Simulation summary

HSE06@PBE predicts that the (010) surface of InAlGa2S6 [Cm] (7.4 Å film) has a calculated VBM–CBM gap of 1.75 eV.

optB86b-vdW gives TaSTe [R3m, no. 160] a calculated VBM–CBM gap of 0.00 eV.